Calculated properties

hexagonal Rb₃V₂Cl₉ in P6₃/mmc, No. 194; r2SCAN+U+rVV10; electron effective mass 2.20 m_e
SnH2F4 in Cc; r2SCAN+rVV10; electron effective mass 1.60 m_e
Sn2VF6 in C2/c; r2SCAN+U; electron effective mass 1.30 m_e
monoclinic Na₂CaGe₆O₁₄ in C2, No. 5; r2SCAN; electron effective mass 0.40 m_e
triclinic C₁₄H₁₂O₄ in P-1, No. 2; r2SCAN+rVV10; electron effective mass 3.50 m_e
monoclinic Na₂HfGeTe₄ in P2/m, No. 10; r2SCAN+rVV10; electron effective mass 0.44 m_e
magnesium oxide (MgO); r2SCAN; electron effective mass 0.37 m_e
monoclinic BaAlTaO₅ in C2/c, No. 15; r2SCAN; electron effective mass 1.80 m_e
monoclinic RbCuWS₄ in P2₁/m, No. 11; r2SCAN+rVV10; electron effective mass 1.70 m_e
calcite-type gallium borate; r2SCAN; electron effective mass 0.59 m_e
hexagonal TlYSeS in P-6m2, No. 187; r2SCAN+rVV10; electron effective mass 0.69 m_e
CsFeBP3O11 in Pnma; r2SCAN+U; electron effective mass 26.00 m_e
orthorhombic LuBi₃O₄Cl₄ in Amm2, No. 38; r2SCAN+rVV10; electron effective mass 0.36 m_e
monoclinic Li₃TiV₃O₈ in C2/m, No. 12; r2SCAN+U; electron effective mass 2.10 m_e
triclinic C₂₃H₁₆ in P-1, No. 2; r2SCAN+rVV10; electron effective mass 3.50 m_e
triclinic C₁₁H₁₃ON₄Cl in P1, No. 1; r2SCAN+rVV10; electron effective mass 3.70 m_e
Rb2NbI6 in C2/m; r2SCAN+rVV10; electron effective mass 3.80 m_e
monoclinic Na₂B₂Se₇ in C2/c, No. 15; r2SCAN; electron effective mass 0.62 m_e
rhombohedral TlLaTeS in R-3m, No. 166; r2SCAN+rVV10; electron effective mass 1.80 m_e
orthorhombic Sr₂OI₂ in Ibam, No. 72; r2SCAN+rVV10; electron effective mass 0.50 m_e
Y2CSe in R3m; r2SCAN; electron effective mass 0.34 m_e
UHSe2 in R3m; r2SCAN+rVV10; electron effective mass 7.60 m_e
rhombohedral Sb₂Se₂S in R-3m, No. 166; r2SCAN+rVV10; electron effective mass 0.15 m_e
MnNb3O6 in C2/m; r2SCAN+U; electron effective mass 2.40 m_e